Computed values

HfNi₄Al₃ intermetallic (P4/mmm, no. 123), Al-site Ga (GaAl) (site 3 of 3), 1 in every 12 substituted by DFT (PBEsol) => substitutional energy 0.51 eV
LiSrBi intermetallic (Pnma, no. 62), (100) facet, 4.0 Å thick film by DFT (PBEsol) (remark: doubtful: the cells may differ in a second way, such as a distortion that only some of them made, so their differences needn't come from the stated change) => calculated minimum direct band gap 0.922 eV
La2Ni3Si2, (001) film, about 12 Å thick (on the ordered crystal's own axes), with Pd for the outermost Ni by hybrid DFT (HSE06) => calculated energy gap 0.00 eV
CsKNaUCl₆ (F4̄3m, no. 216) by OFR2 => largest local spin magnetic moment μ_spin 2.856 μ_B
tin germanide (SnGe₂) (Imma, no. 74), (110) facet, 6.0 Å thick hydrogen-passivated film by hybrid DFT (HSE06) => VBM depth below vacuum 5.42 eV
tin sulfide (SnS₂) (R3̄m, no. 166), Sn-site Zr (ZrSn) (site 1 of 2), 1 in every 12 substituted by r²SCAN+D3(BJ) => cell parameter a 3.664 Å, ⟨d_NN⟩ (dopant site, 6-fold coordination) 2.583 Å, volume change per atom 0.168 %
strontium scandium phosphide (SrScP), (100) thin film, thickness: approx. 10 Å, indexing: ordered cell, substitution: Sn for outermost Sc by optB88-vdW => work function Φ 3.43 eV
titanium molybdenum carbide (TiMoC) (I4₁md, no. 109), Mo-site W (WMo), 1 in every 10 substituted by hybrid DFT (HSE06) => density of electronic states g(E) within roughly 0.4 eV on either side of the Fermi level 0.463 states/eV per atom
La₆SbTe₃S₂(010) surface (C2/m, no. 12), 13.0 Å thick film by hybrid DFT (HSE06) (remark: doubtful: it includes the strain energy of another functional's geometry) => E_surf 0.84 J m-2
CoSb2-type RhP₂ by DFT (LDA) => atomic volume 14.6 Å3/atom
NiAl₅ intermetallic (P4/mmm, no. 123) by DFT (PBEsol) => bulk modulus B 99 GPa
Y₃AsTe₂ (P3̄m1, no. 164) by HISS => density of electronic states g(E) within roughly 0.4 eV on either side of the Fermi level 0.410 states/eV per atom
iron germanide (Fe₂Ge) (I4/mmm, no. 139) by DFT (r2SCAN) => formation energy 0.02 eV per atom
Cu₃VSe₃S (R3m, no. 160) by AM05 => atomic volume 20.7 Å3/atom
RuFeAl₂ intermetallic (Fm3̄m, no. 225) by DFT (PBEsol) => calculated energy gap 0.00 eV
chalcopyrite AgGaS₂, Ga-site Cd (CdGa), 1 in every 8 substituted by DFT (LDA) (remark: doubtful) => net μ_spin per cell 0.000 μ_B, largest local spin magnetic moment μ_spin 0.000 μ_B
CoPt₃Ni₂ intermetallic (C2/m, no. 12), (100) facet, 12.9 Å thick film by r²SCAN+rVV10 => E_surf 2.05 J m-2
rubidium potassium zinc phosphide (Rb₂K₂ZnP₂) (R3m, no. 160) by B3LYP => calculated energy gap 1.99 eV
BaPtGa₂ intermetallic (R3̄m, no. 166), (112̄0) facet, 4.3 Å thick film by SevenNet-l3i5 (machine-learned potential) => E_surf 0.52 J m-2
Bi₂O₂Se(001) surface (C2/c, no. 15), 5.7 Å thick film by hybrid DFT (HSE06) => calculated minimum direct band gap 3.200 eV
AlIn4P3Sb2 (Imm2) by r²SCAN+rVV10 (remark: doubtful: it includes the strain energy of another functional's geometry) => formation energy -0.30 eV per atom
calcium palladium oxide (CaPdO₃) (P6₃22, no. 182), neutral Pd-site vacancy (VPd), 30-atom supercell, elemental reference states by DFT (PBEsol) (remark: doubtful) => formation energy 5.04 eV
Au₃In₂Bi₂ intermetallic (C2/m, no. 12), (110) facet, 8.1 Å thick film by optB88-vdW (remark: doubtful: it includes the strain energy of another functional's geometry) => E_surf 0.65 J m-2
iridium silicide (Ir₃Si) (I4/mcm, no. 140) by mBEEF => density of electronic states g(E) within roughly 0.4 eV on either side of the Fermi level 0.572 states/eV per atom